Calculated properties

formula; space group; functional; bulk modulus B [GPa]
Sc8RhCu2; C2/m; DFT (r2SCAN); 79
Mo2BC; Cmcm; DFT (r2SCAN); 333